DFT results

NH3 over Ru(0001) partly covered by a (2×2) O adlayer of one-quarter monolayer in hcp threefold hollows, molecularly adsorbed at 0.99 per nm² by rev-vdW-DF2 -> shortest bond from adsorbate N to surface Ru 2.19 angstrom